Simulation summary

We ran DFT-r2SCAN on a Ga atom (bonded to 4 O at 1.81 to 1.87 Å) in amorphous gallium-zinc oxide (2:1 Ga:Zn) (undefected host, quenched structure no. 8) (remark: such values missed their lab check; a learned potential made the glass; the sign means little, as η is near 1) and found that its quadrupole coupling C_Q of ⁷¹Ga is 11.7 MHz and its field-gradient asymmetry η is 0.93.